DFT results

r2SCAN predicts that Sc4Pd3Ge (space group R-3m) has a B0 of 112 GPa. r2SCAN predicts that CuPdS2 (space group Pmna) has a B0 of 96 GPa. r2SCAN predicts that Mg2RhB6 (space group Pbam) has a B0 of 193 GPa. r²SCAN+rVV10 predicts that RbCeTe2 (space group R-3m) has a B0 of 29 GPa. r2SCAN predicts that TiGeSi (space group Fdd2) has a B0 of 135 GPa. r2SCAN predicts that LaAg3Al2 (space group P6/mmm) has a B0 of 88 GPa. r²SCAN+rVV10 gives Ba3CaTe4 (space group Cmmm) a B0 of 34 GPa. r2SCAN gives Sr2Ru2Ge2N (space group C2/m) a B0 of 72 GPa.